[scalar-relativistic LDA] oxygen–magnesium neutral-atom pair in isolation, lowest electronic state found, relative to the separated-atom limit (remark: not checked against measurements): interatomic potential at 1.3 Å = 1.238 eV, interatomic potential at 1.4 Å = -1.379 eV, interatomic potential at 1.5 Å = -2.826 eV
[r2SCAN on r2SCAN+rVV10 geometries] free-standing (100) slab of nonpolar orthorhombic (Pbcn) HfO2 with 4 cation layers, indices based on a 4.9 × 5.7 × 5.2 Å unit cell, bare surfaces (remark: not checked against measurements): surface formation energy (mean of both faces) = 2.11 J/m2, energy with respect to the bulk monoclinic (P21/c) phase = 1072.2 meV per cation, polymorph energy of the bulk from which the slab was cut, measured from the monoclinic (P21/c) bulk = 92.7 meV per cation, absolute electrostatic potential energy difference between the vacuum regions on either side of the slab = 0.00 eV
[r2SCAN + T-matrix and Boltzmann transport] 4H-SiC (P63mc), Au on Si's site, 4H polytype, hexagonal (h) Si site, neutral, 3 unpaired electrons, 1e20 defects/cm³ (remark: this method missed its lab check; leaves out scattering by the defect's spin or reorientation): κL (⊥ c, 300 K) = 144 W/(m·K), phonon thermal conductivity parallel to the c-axis at T = 300 K = 127 W/(m·K)
[B3LYP-D4/C-PCM] fourth transition state in the aqueous cleavage of the Si-O bond of Si(OSiH3)2(OH)-OSiH3 (a cluster model of SiO2) by water (helped by H2PO4⁻), 3 further explicit waters, etchant at 1 mol/L, associative path; at this point: Si-O breaks: interatomic distance r(Si-O) for the bond to the departing group = 2.256 angstrom, imaginary frequency magnitude = 93 1/cm
[LAK on r2SCAN geometries] underdense amorphous InGaZnO4 of density 5.53 g/cm³, In atom (neighbours O at 2.05, 2.11 and 2.18 Å; nearest metal Zn at 3.30 Å; 2.51 Å from the defect) with the most spin in its sphere at an O vacancy holding one H (charge 0; as H on metal; the missing O was bonded to 3 In and 1 Ga; nearest metals Ga at 1.9 Å, In at 2.3 Å, In at 2.5 Å, In at 2.8 Å and In at 2.9 Å) (remark: a learned potential made the glass; this form is never the stable one in HSE06): s-projected atomic spin population (PAW sphere) = 0.183 electrons, α minus β p-electron population in the atom's PAW sphere = 0.112 electrons, d spin density integrated over the atom's PAW sphere = -0.011 electrons
[r2SCAN-D4//ωB97X-D3(BJ)] gas-phase negative ion formation via e⁻ + CH2F → CHF + H⁻ (remark: not checked against measurements): Eth (thermochemical, 0 K) = 3.57 eV
[r2SCAN-D4//ωB97X-D3(BJ)] the reactant complex of the gas-phase abstraction Ni(EtCp)2 + OH → Ni(cyclo[C(CHCH3)CHCHCHCH])(EtCp) + H2O, doublet (remark: not checked against measurements): H(298 K) − ΣH(free reactants, 298 K) = -148.9 kJ mol⁻¹
[PBEsol ΔSCF on r2SCAN+rVV10 geometries] clean Si(100)-p(2×2) with buckled dimers, C atom (bonded to 3 H and Si; one of 3 alike) of intact adsorbed SiMe3F, at a coverage of 0.85/nm² (remark: not checked against measurements; at best metastable, as a reacted form is lower): core-level C 1s binding-energy shift (relative to C bonded to 3 H and Si in gaseous SiMe3F) = -0.30 eV
[LC-ωPBE-D3(BJ)/SMD//B3LYP-D4] aqueous cleavage of the Ge-H bond of GeH(GeH3)2-H (a cluster model of germanium) by OH⁻ with N(CH3)4⁺, 3 extra explicit H2O, [preassociated etchant] = 1 M, direct route, no adduct (remark: this method missed its lab check): Gibbs free energy of association of the separated reactants into the reactant complex at 25 °C = 18.8 kJ mol⁻¹, Gibbs energy with respect to the infinitely separated reactants of the intermediate with the bond cleaved and a new group attached to the centre at 25 °C = 114.6 kJ mol⁻¹, Gibbs energy ΔG of the post-reactive complex relative to the reactants at infinite separation (25 °C) = 14.6 kJ mol⁻¹
[CCSD(T)//PBE0-D3(BJ)] gas-phase reaction Mo(O)HCl2 → MoOCl + HCl (remark: not checked against measurements): heat of reaction at 298 K (ΔH, negative if exothermic) = 240.1 kJ mol⁻¹
[B2GP-PLYP-D3(BJ)//ωB97X-D3(BJ)] e + AsOF → F + AsO+ + 2e (dissociative ionization, gas phase) (remark: not checked against measurements): Eth (thermochemical, 0 K) = 13.04 eV
[a collision-limit estimate on ωB97M-V//PBE0-D3(BJ)] gas-phase reaction ZrCp2(NH2)2 → ZrCp2(NH2) + NH2 (remark: not checked against measurements): log10 of the upper limit to the high-pressure-limit rate constant (s⁻¹) at 200 °C = -18.9, log10 of the upper limit to the high-pressure-limit rate constant (s⁻¹) at 300 °C = -12.5, log10 of the upper limit to the high-pressure-limit rate constant (s⁻¹) at 400 °C = -8.0